Computed values

We ran DFT (r2SCAN) on Ru replacing Al at the (211) twin in θ CuAl2 (one Al atom replaced by solute per 0.74 nm² of GB, 0.9 Å from the boundary plane) (remark: not checked against measurements) and found that its segregation energy E_seg (zero: solute substituting in bulk CuAl2, negative: bound) is -0.60 eV.